First-principles data

DFT-PBEsol run on Ti6WAl5(010) surface (space group Cmmm), t_film = 18.5 Å finished: surface energy = 1.9 J/m2
DFT-r2SCAN run on IrBiS (space group Pca21), Pb at the Bi position, on 1 of 8 sublattice sites finished: substitution energy = 0.6 eV